First-principles data

formula, symmetry, system, theory, ¹⁷O isotropic hyperfine coupling constant [MHz], A_dip(¹⁷O) (A∥ = A_iso + 2A_dip) [MHz], quadrupolar coupling constant χ of oxygen-17 [MHz], EFG asymmetry parameter η, atomic spin population (Voronoi partitioning) [electrons], s contribution to the site's PAW-sphere spin magnetisation [electrons]
cubic yttrium oxide, Ia3̄, "F_O–Hᵢ center, charge -1, spin 1/2, about C1 symmetry, nucleus: O with 4 Y at 2.22 to 2.28 Å, 4.02 Å from the atom with the most spin", HSE06, -15.3, -3.49, -0.83, 0.86, 0.065, 0.002